According to r2SCAN meta-GGA, monoclinic Pt6AsS11 (P2/m, no. 10) has a bulk modulus of 60 GPa. According to full matrix elements in PBEsol, on HSE06's bands, orthorhombic B2AsP (Pmn21, no. 31) has an electron mobility from full matrix elements of 1700 cm²/(V s). At the HSE06+D3 level, CaSn2N2 (R-3m) shows a volume of 17.0 Å³/atom. According to r²SCAN+rVV10, SnGeTeS (R3m) has a shear modulus of 24 GPa and a Young's modulus of 59 GPa. According to r2SCAN meta-GGA, hexagonal BaGaC3 (P6/mmm, no. 191) has a density of 4.82 g/cm³, an energy above competing phases of -23 meV/atom, a cohesive energy of 5.84 eV/atom and a states at Fermi level of 0.33 per eV per atom. According to r2SCAN meta-GGA, rhombohedral Li2Ti2O3 (R-3m, no. 166) has a bulk modulus of 158 GPa. At the r²SCAN+rVV10 level, monoclinic GeNbCl6F2 (C2/m, no. 12) shows a net magnetic moment of 0.00 μB/atom. At the r²SCAN+U level, MgMnO2 (R-3m) shows a volume of 10.2 Å³/atom. According to r2SCAN meta-GGA, the (011) monoclinic Cs2RbGaOS2 surface (P21/c, no. 14) has an ionization energy of 3.12 eV. According to r²SCAN+rVV10, monoclinic Cu2Se (P21/c, no. 14) has a bulk modulus of 50 GPa. According to HSE06 hybrid DFT, orthorhombic MoSi2 (Fddd, no. 70) has a theoretical band gap of 0.00 eV. At the HSE06 hybrid DFT level, Sr2Pb (Pnma) shows a theoretical least direct gap of 0.25 eV.